Within a tunnelling model on HSE06 + SOC, the gallium impurity occupying silicon site 1 in plane 5, surrounded by 4 Si, at an amorphous Ti0.50Si0.50 contact on silicon (sample 1) is found to have a log base 10 of the area-specific contact resistance in Ω cm² of -9.19.
Within a tunnelling model on HSE06 (unrelaxed), the boron impurity occupying silicon site 1 in plane 5, surrounded by 4 Si, at an amorphous Ti0.50Si0.50 contact on silicon (sample 23) is found to have a log base 10 of the area-specific contact resistance in Ω cm² of -9.42.
Within a tunnelling model on HSE06 + SOC, sample 3 of the interface between amorphous Ti0.33(Si,Ge)0.67 and the underlying Si0.5Ge0.5 with P-for-Ge substitution in the film (site 5, adjacent to 3 Ti and 2 Si) is found to have a log base 10 of the area-specific contact resistance in Ω cm² of -8.84.
the indium impurity occupying silicon site 3 in plane 2, surrounded by 4 Si, at an amorphous Ti0.33Si0.67 contact on silicon (sample 4) was studied in a tunnelling model on HSE06 + SOC, where its log base 10 of the area-specific contact resistance in Ω cm² equals -9.16.